Task: estimate the r2SCAN ΔSCF result for an In vacancy adjacent to an O vacancy in IGZO (space group P2/m) (Ga and Zn ordered in rows, charge -1, on the O site with 1 Zn at 1.98 Å and 3 In at 2.15 to 2.17 Å and the In site with 6 O at 2.15 to 2.21 Å, atom: In with 5 O at 2.08 to 2.23 Å, 2.4 Å from the defect) (remark: such values missed their lab check, which had only other elements).
Answer: In 3d core-level shift relative to the same site in the perfect crystal 0.10 eV, In 3d binding energy minus its site-averaged value in the defect-free lattice 0.07 eV, initial-state contribution to the In 3d core-level shift relative to the same site in the perfect crystal 0.15 eV and ΔEB(In 3d) due to final-state effects (vs. the same site in the pristine host) -0.05 eV